DFT results

Formula  Space group  Case  Method  Remark  Surface energy [J/m^2]
YNiSiN  P4/nmm  (100) surface, 5.4 Å film  HSE06  doubtful: it includes the strain energy of another functional's geometry  1.78
Fe₂PtNi(101̄0) surface  R3̄m  6.0 Å thin film  HSE06  doubtful: it includes the strain energy of another functional's geometry  1.75
Fe₂CoB₂(101) surface  P4/mbm  3.8 Å thin film  PBEsol+SOC  -  3.25
NiBi2O6  P42/mnm  (001) surface, 19.5 Å film  SOGGA  doubtful: it includes the strain energy of another functional's geometry  1.10
Mg2Y3Au2AgIn  Amm2  (110) surface, 7.7 Å film  PBEsol  -  1.29
BaPd₂InGe(100) surface  P4/nmm  6.7 Å thin film  PBEsol  -  0.82
Cs2NH5  Cm  (010) surface, 8.8 Å film  HSE06  -  0.11
TiV(001) surface  P4/nmm  19.3 Å thin film  r2SCAN  -  1.54
Pd₄Au₄Ag(100) surface  I4/mmm  16.9 Å thin film  rev-vdW-DF2  doubtful: it includes the strain energy of another functional's geometry  1.66
TiIr₅(100) surface  Cmmm  7.6 Å thin film  PET-OMAD-S (machine-learned potential)  -  3.06
WFe₂Al(110) surface  P4/mmm  8.1 Å thin film  HSEsol  doubtful: it includes the strain energy of another functional's geometry  2.90
MgYZn(101̄0) surface  P6̄2m  12.9 Å thin film  vdW-DF-cx  doubtful: it includes the strain energy of another functional's geometry  1.61
Ba₄Mg₃(101) surface  I4/mmm  4.2 Å thin film  LDA  doubtful: it includes the strain energy of another functional's geometry  0.70
TaFePt₂(100) surface  I4/mmm  7.7 Å thin film  EAM (force field)  -  2.37
Ba₃Sr₂Pd(010) surface  Immm  9.3 Å thin film  r2SCAN+SOC  doubtful: it includes the strain energy of another functional's geometry  0.35
Mg₂Rh₃In(110) surface  P4/mmm  4.4 Å thin film  rev-vdW-DF2  doubtful: it includes the strain energy of another functional's geometry  1.52
K₃Na₃Bi₂(112̄0) surface  P3m1  11.3 Å thin film  PET-OMat-S (machine-learned potential)  -  0.23
Pt₂PdB(110) surface  Cmcm  9.7 Å thin film  PET-MAD-S 1.6 (machine-learned potential)  -  1.84
MgSc₂Ir(110) surface  P4/mmm  4.4 Å thin film  r2SCAN+SOC  -  1.16
Ca₂Au₂PSb(112̄0) surface  P3m1  8.9 Å thin film  PET-OMat-S (machine-learned potential)  -  0.53
Y4Au5In  P4/mmm  (110) surface, 7.5 Å film  PET-MAD-S 1.6 (machine-learned potential)  -  0.97
ZrW4Mo5  P4/mmm  (101) surface, 9.3 Å film  rev-vdW-DF2  doubtful: it includes the strain energy of another functional's geometry  3.58
Cu₂GeSSe₂(100) surface  Cmc2₁  5.8 Å thin film  PET-OMat-S (machine-learned potential)  -  0.18
HgGe₂S₂(112̄0) surface  R3̄m  7.1 Å thin film  PBEsol  -  0.31
Ag₂CrO₂(101̄0) surface  P3̄m1  5.0 Å thin film  PBEsol  -  1.13
AgAlS₂(101̄0) surface  R3̄m  10.1 Å thin film  HSE06  doubtful: it includes the strain energy of another functional's geometry  1.12
Ti4GaC2S  P-6m2  (11-20) surface, 4.7 Å film  LDA  doubtful: it includes the strain energy of another functional's geometry  2.75
Pt2Pd8Sn  C2/m  (001) surface, 11.9 Å film  PBEsol  -  2.23
TiTaAlN(112̄0) surface  P6̄m2  4.5 Å thin film  HSE12s+SOC  doubtful: it includes the strain energy of another functional's geometry  2.33
Ag2Al  P4/nmm  (100) surface, 5.7 Å film  PBEsol  -  0.97
CdZn₂Se₃(010) surface  Cc  6.1 Å thin film  HSE06  -  0.37
SrGeF6  Fm-3m  (110) surface, 11.9 Å film  r2SCAN  -  0.57